Calculated properties

* (010)-oriented Cd5S2Se2Te surface in Cm, #8, 4.3 Å film: r²SCAN ionization energy 6.01 eV
* (11-20)-oriented MgSnCoF6 surface in P312, #149, 10.6 Å film: HISS largest spin moment on one atom 2.735 μB
* YSc5InN7 in Cm, #8, neutral Vac_N defect (site 6 of 7), 28-atom cell, from the pure elements: HSE06 (remark: doubtful: it includes the strain energy of another functional's geometry) defect formation energy 2.47 eV
* Zr4PtCu in I422, #97: EAM (force field) elastic constant C44 42.75 GPa, Poisson's ratio (Hill average) 0.417, longitudinal speed of sound in a polycrystal 4.090 km/s, transverse speed of sound in a polycrystal 1.541 km/s, elastic Debye temperature 193.1 K